D019 TiCo3 (P63/mmc)
functional: r²SCAN
avg. Bader vol. (Ti): 9.0 Å3
avg. Bader vol. (Co): 12.5 Å3

Pd<sub>8</sub>P (I4/mmm)
functional: r²SCAN
avg. Bader vol. (Pd): 14.7 Å3
avg. Bader vol. (P): 14.1 Å3

BiSn<sub>2</sub>In<sub>2</sub> (P-3m1)
functional: r2SCAN+rVV10
avg. Bader vol. (In): 26.0 Å3
avg. Bader vol. (Sn): 27.4 Å3
avg. Bader vol. (Bi): 30.4 Å3

Ra2I3Br (C2/m)
functional: r2SCAN+rVV10
avg. Bader vol. (Ra): 33.4 Å3
avg. Bader vol. (I): 52.5 Å3
avg. Bader vol. (Br): 43.3 Å3

CaAs2S4 (P1)
functional: r2SCAN+rVV10
avg. Bader vol. (Ca): 13.9 Å3
avg. Bader vol. (As): 18.7 Å3
avg. Bader vol. (S): 28.3 Å3

WSr<sub>2</sub>O<sub>5</sub> (C2/c)
functional: r²SCAN
avg. Bader vol. (Sr): 17.2 Å3
avg. Bader vol. (W): 8.7 Å3
avg. Bader vol. (O): 14.8 Å3

Al<sub>2</sub>CrZr<sub>6</sub> (P-62m)
functional: r²SCAN
avg. Bader vol. (Zr): 19.1 Å3
avg. Bader vol. (Cr): 22.7 Å3
avg. Bader vol. (Al): 25.5 Å3

Sr<sub>2</sub>Na (I4/mmm)
functional: r²SCAN
avg. Bader vol. (Na): 23.9 Å3
avg. Bader vol. (Sr): 63.3 Å3